Simulation summary

According to PBEsol+SOC, V2IrNi2Si4 [P3m1] has a net magnetic moment of 0.2 μB per atom.

According to mTASK, GeRhF6 [#148] has a net magnetic moment of 0.1 μB per atom.

According to OFR2, Li7Mn5O12 [#10] ((100) biaxial strain, ε = -3%) has a net magnetic moment of 0.5 μB per atom.

At the r2SCAN level, PbCrF6 [#139] (in the unit cell of PbMoF6) shows a net magnetic moment of 0.2 μB per atom.

According to PBEsol, InCoF6 [#148] has a net magnetic moment of 0.5 μB per atom.

At the HSE06 level, BaSrRu2O6 [#44] (uniaxially strained by +1.5% along [001]) shows a net magnetic moment of 0.4 μB per atom.

At the HSE12s level, Mn2Ge [#194] (alternating spin-up and spin-down (11-20) planes) shows a net magnetic moment of 0.0 μB per atom.

At the PBEsol level, NbWCo8 [#83] shows a net magnetic moment of 0.7 μB per atom.